First-principles data

According to PBEsol, Ta substituting for Zr (site 1 of 2) in Zr2WTi2C5 [R3m] (1 in 8) has a DOS within ~0.4 eV of EF of 0.273 states/eV per atom.
At the PBEsol level, Mn at the Co position in cubic CoV [Pm-3m] (sublattice concentration 1/16) shows a DOS within ~0.4 eV of EF of 1.186 states/eV per atom, a DOS spin polarization near EF of 41.77 %, a total spin magnetic moment of the cell of 27.49 μB and a largest local spin magnetic moment μ_spin of 1.274 μB.
At the MS-B86bl level, Ru substituting for Fe in D019 Fe3Ge [P63/mmc] (1 in 18) shows a DOS within ~0.4 eV of EF of 0.586 states/eV per atom, a DOS spin polarization near EF of -15.63 %, a total spin magnetic moment of the cell of 38.53 μB and a largest local spin magnetic moment μ_spin of 2.332 μB.
At the r2SCAN+rVV10 level, a neutral Co monovacancy in cubic Co₄InSe₈ [F-43m] (26 atoms/cell) shows a DOS within ~0.4 eV of EF of 0.566 states/eV per atom.